Simulation summary

Crystal & Symmetry & System & Theory & Remark & Substitutional energy [eV] \\
\hline
SrAgIn & P31m & $\mathrm{Au_{Ag}}$ center (next to 3 In and 6 Sr), substitution level 1/9 & r2SCAN+SOC & doubtful: it includes the strain energy of another functional's geometry & -0.99 \\